DFT results

compound  system  theory  remark  result
polar orthorhombic (Pca21) HfO2  (101) film, -1% biaxial strain, homogeneous switching via Pbcm with O crossing the cation planes  PBEsol  not checked against measurements  switching barrier 162.7 meV per formula unit; spontaneous polarization (half the charge switched along c) 67.0 μC/cm²
amorphous Ga2O3  Ga atom (bonded to 5 O; 2.33 Å from the defect) at interstitial H (charge -1; as a hydroxyl; nearest metals Ga at 2.3 Å, Ga at 2.5 Å, Ga at 2.6 Å, Ga at 2.9 Å and Ga at 3.2 Å)  HSE06 on r2SCAN geometries  such values missed their lab check; a learned potential made the glass; metals trap two of the electrons, and in HSE06 such forms are almost never as stable as charge +1; includes a lasting rearrangement of the glass  quadrupole coupling C_Q of ⁷¹Ga 14.3 MHz